{"formula": "OH-terminated amorphous HfO2 (6.7 OH nm⁻²)", "case": "reaction O-[C5H13O2Si]* + HfCp2Me2 → O-Hf(C5H5)2Me* + [C5H13O2Si]Me* (HfCp2Me2 = bis(cyclopentadienyl)dimethylhafnium) at a full inhibitor layer of trimethoxy(propyl)silane (bound by Si(nPr)(OMe)3 + H* → SiC5H13O2* + CH4O; 2.5 per nm²), less one molecule per cell,, lateral cell area 1.19 nm², under 10 Pa of gas", "xc": "transition-state theory on rev-vdW-DF2//r²SCAN+rVV10", "remark": "not checked against measurements; an unconfirmed saddle; one patch of a glass that a learned potential made; with estimated vibrations", "decadic logarithm of the rate coefficient in s⁻¹ for reaction out of the adsorbed state at 250 °C": -10.1}
{"formula": "non-crystalline Si3N4 with 4.3 surface NH2 and 4.3 surface NH per square nanometer", "case": "reaction Mo(CO)6 → Mo(CO)5* + CO at a full inhibitor layer of 2,2,6,6-tetramethyl-3,5-heptanedione (enol) (bound by Hthd + NH2* → C11H19O2* + NH3; 1.7 per nm²), lateral cell area 1.16 nm², under 10 Pa of gas", "xc": "transition-state theory on HSE06-D3(BJ)//r²SCAN+rVV10", "remark": "not checked against measurements; from a constrained structure, not a true saddle; its edge-sharing tetrahedra may be unusually reactive; one patch of a glass that a learned potential made; the slab has a lower form; with estimated vibrations", "decadic logarithm of the rate coefficient in s⁻¹ for reaction out of the adsorbed state at 250 °C": -43.8}
{"formula": "Ru (0001), bare", "case": "reaction MoO2Cl2 → MoO2Cl2* (between the inhibitors) at a full inhibitor layer of (dimethylamino)trimethylsilane (bound by SiMe3(NMe2) → SiC5H14N* + ½ H2; 1.9 per nm²), lateral cell area 1.57 nm², under 10 Pa of gas", "xc": "transition-state theory on rev-vdW-DF2//r²SCAN+rVV10", "remark": "not checked against measurements; a lower path may exist; from a constrained structure, not a true saddle; the inhibitors move aside, over an unknown barrier; the top may be a constrained point on the way into the layer; with estimated vibrations", "decadic logarithm of the rate coefficient in s⁻¹ for reaction out of the adsorbed state at 400 °C": 10.0}
{"formula": "OH-terminated amorphous SiO2 (4.1 OH nm⁻²)", "case": "reaction O-[C3H9Si]* + RuCp2 → O-Ru(C5H5)* + [C3H9Si]C5H5 (RuCp2 = bis(cyclopentadienyl)ruthenium) at a full inhibitor layer of (dimethylamino)trimethylsilane (bound by SiMe3(NMe2) + H* → SiC3H9* + C2H7N; 2.8 per nm²), less one molecule per cell,, lateral cell area 1.45 nm², under 10 Pa of gas", "xc": "transition-state theory on optB88-vdW//r²SCAN+rVV10", "remark": "not checked against measurements; a higher saddle may lie on the way; an unconfirmed saddle; one patch of a glass that a learned potential made; the slab has a lower form; with estimated vibrations", "decadic logarithm of the rate coefficient in s⁻¹ for reaction out of the adsorbed state at 250 °C": -25.1}
{"formula": "bare TiN(100) slab", "case": "reaction [C2H2N3]* + MoCl5 → Cl* + [C2H2N3]MoCl4* at a full inhibitor layer of 1,2,4-triazole (bound by triazole → C2H2N3* + ½ H2; 5.6 per nm²), lateral cell area 1.78 nm², under 10 Pa of gas", "xc": "transition-state theory on rev-vdW-DF2//r²SCAN+rVV10", "remark": "not checked against measurements; from a constrained structure, not a true saddle; its electronic state is in doubt; with estimated vibrations", "decadic logarithm of the rate coefficient in s⁻¹ for reaction out of the adsorbed state at 400 °C": -24.4}
{"formula": "hydroxylated m-ZrO2(-111) with 4.5 × 10¹⁴ bridging OH/cm²", "case": "reaction [C2H3O2]* + MoCl5 → Cl* + [C2H3O2]MoCl4* at a full inhibitor layer of acetic acid (bound by AcOH + OH* → C2H3O2* + H2O; 4.5 per nm²), less one molecule per cell,, lateral cell area 1.33 nm², under 10 Pa of gas", "xc": "transition-state theory on rev-vdW-DF2//r²SCAN+rVV10", "remark": "not checked against measurements; from a constrained structure, not a true saddle; the true top may be higher; with estimated vibrations", "decadic logarithm of the rate coefficient in s⁻¹ for reaction out of the adsorbed state at 400 °C": 12.6}
{"formula": "OH-terminated amorphous Al2O3 (7.2 OH nm⁻²)", "case": "reaction [C4H4N]* + MoO2Cl2 → Cl* + [C4H4N]MoO2Cl at a full inhibitor layer of pyrrole (bound by pyrrole + OH* → C4H4N* + H2O; 2.7 per nm²), lateral cell area 1.11 nm², under 10 Pa of gas", "xc": "transition-state theory on rev-vdW-DF2//r²SCAN+rVV10", "remark": "not checked against measurements; one patch of a glass that a learned potential made; the slab has a lower form; with estimated vibrations", "decadic logarithm of the rate coefficient in s⁻¹ for reaction out of the adsorbed state at 400 °C": 2.2}
{"formula": "bare W(110)", "case": "reaction Hf(NMe2)4 → Hf(NMe2)3* + NMe2* (Hf(NMe2)4 = tetrakis(dimethylamido)hafnium) at a full inhibitor layer of diethyl sulfide (bound by Et2S → C2H5S* + C2H5*; 2.7 per nm²), less one molecule per cell,, 1.48 nm² cell, gas at 10 Pa", "xc": "transition-state theory on rev-vdW-DF2//r²SCAN+rVV10", "remark": "not checked against measurements; from a constrained structure, not a true saddle; the inhibitors move aside, over an unknown barrier; the top may be a constrained point on the way into the layer; with estimated vibrations", "decadic logarithm of the rate coefficient in s⁻¹ for reaction out of the adsorbed state at 250 °C": 0.5}
{"formula": "Cu2O(100) model of the Cu native oxide, with 5.6 bridging OH sites per nm²", "case": "reaction O-H* + Ru(tmm)(CO)3 → O-Ru(CO)3(tmm·H)* (Ru(tmm)(CO)3 = tricarbonyl(trimethylenemethane)ruthenium) at a full inhibitor layer of bis(dimethylamino)dimethylsilane (bound by SiMe2(NMe2)2 + H* → SiC4H12N* + C2H7N; 1.4 per nm²), lateral cell area 1.43 nm², under 10 Pa of gas", "xc": "transition-state theory on optB88-vdW//r²SCAN+rVV10", "remark": "not checked against measurements; with estimated vibrations", "decadic logarithm of the rate coefficient in s⁻¹ for reaction out of the adsorbed state at 250 °C": -0.9}
{"formula": "Cu (111), bare", "case": "reaction [C2H3O2]* + AlMe3 → Me* + [C2H3O2]AlMe2* (AlMe3 = trimethylaluminium) at a full inhibitor layer of acetic acid (bound by AcOH → C2H3O2* + ½ H2; 6.7 per nm²), less one molecule per cell,, lateral cell area 1.48 nm², under 10 Pa of gas", "xc": "transition-state theory on rev-vdW-DF2//r²SCAN+rVV10", "remark": "not checked against measurements; with estimated vibrations", "decadic logarithm of the rate coefficient in s⁻¹ for reaction out of the adsorbed state at 250 °C": 6.2}
{"formula": "H-covered Si0.5Ge0.5(100)-(2×1) in which both atoms of every dimer carry one H each", "case": "reaction Si-H* + Hf(NMe2)4 → Si-Hf(NMe2)3* + HNMe2 (Hf(NMe2)4 = tetrakis(dimethylamido)hafnium), lateral cell area 1.22 nm², under 10 Pa of gas", "xc": "transition-state theory on rev-vdW-DF2//r²SCAN+rVV10", "remark": "this method missed its lab check on sticking probabilities; a lower path may exist; one random arrangement of the alloy; with estimated vibrations", "decadic logarithm of the rate coefficient in s⁻¹ for reaction out of the adsorbed state at 250 °C": 7.7}
{"formula": "Si(100)-2×1:H, with a single H on every dimer atom", "case": "reaction Si-H* + SiMe3(NMe2) → Si-NMe2* + SiHMe3 (SiMe3(NMe2) = (dimethylamino)trimethylsilane), lateral cell area 1.18 nm², under 10 Pa of gas", "xc": "transition-state theory on optB88-vdW//r²SCAN+rVV10", "remark": "r2SCAN+rVV10 missed its lab check on sticking probabilities; with estimated vibrations", "decadic logarithm of the rate coefficient in s⁻¹ for reaction out of the adsorbed state at 250 °C": -3.8}
{"formula": "OH-terminated amorphous TiO2 (4.1 OH nm⁻²)", "case": "reaction MoCl5 → MoCl4* + Cl* at a full inhibitor layer of 3-hexyne (bound by hexyne + H* → C6H11*; 2.7 per nm²), less one molecule per cell,, lateral cell area 1.46 nm², under 10 Pa of gas", "xc": "transition-state theory on HSE06-D3(BJ)//r²SCAN+rVV10", "remark": "not checked against measurements; an unconfirmed saddle; one patch of a glass that a learned potential made; with estimated vibrations", "decadic logarithm of the rate coefficient in s⁻¹ for reaction out of the adsorbed state at 400 °C": 10.0}